{"formula": "RuRh₄Co₅", "sg": "P4/mmm", "xc": "DFT (PBEsol)", "remark": "doubtful: it relaxed to a cell whose proportions differ from the given one's by over 8%; without LO-TO splitting", "highest zone-center phonon [cm⁻¹]": 224}
{"formula": "TaSi₄GeC₄", "sg": "Cm", "xc": "DFT (r2SCAN)", "volume [Å³ per atom]": 13}